DFT results

Within r2SCAN-D4//ωB97X-D3(BJ), the gas-phase dissociative electron attachment e⁻ + Hdmamp → CH2NMe2⁻ + (CH3)2COH (parent molecule: 1-dimethylamino-2-methyl-2-propanol) (remark: not checked against measurements) is found to have an E_th (thermochemical, 0 K) of 3.24 eV.

the gas-phase dissociative ionization e⁻ + Ru(allyl)(CO) → Ru(CO)⁺ + allyl + 2 e⁻ was studied in PBE0-D3(BJ)//ωB97X-D3(BJ) (remark: not checked against measurements), where its E_th (thermochemical, 0 K) equals 10.40 eV.

Within CCSD(T)//ωB97X-D3(BJ), the gas-phase ion-pair formation e⁻ + Se(OH)(OiPr) → Se(OH)⁻ + OiPr⁺ (rearranged) + e⁻ (remark: not checked against measurements) is found to have an E_th (thermochemical, 0 K) of 6.49 eV.

Within ωB97M-V//ωB97X-D3(BJ), the gas-phase dissociative electron attachment e⁻ + TiF3(NMe2) → TiF2(NMe2)⁻ + F (remark: not checked against measurements; a ground state's spin is unsure) is found to have an E_th (thermochemical, 0 K) of 5.21 eV.